Calculated properties

1. thermal ALD of Ni on Ni(111) from Ni(Me-amd)2, then HCHO, doses: 10 Pa for 2 s then 100 Pa for 10 s, with 5 s purges, Me-amd: N,N'-dimethylacetamidinate: a mean-field microkinetic model on optB88-vdW//rev-vdW-DF2 (worse than guessing on published processes) (remark: this model missed its lab check; the model has no sink for the precursor's carbon, so any that stays limits growth; self-limited growth, with solid C favoured) net Ni GPC at 300 °C 0.39 atoms/nm², net Ni GPC at 400 °C 1.3 atoms/nm²